First-principles data

Calculations on ScMnCu$_{4}$ (space group F$\bar{4}$3m) with r²SCAN + spin-orbit coupling yield a μ₀M_spin of 0.63 T.